Compound; Symmetry; Method; Mean distance from the Al site to its 2 nearest neighbours [Å]
RbAlPBr; Cc; PBEsol; 2.257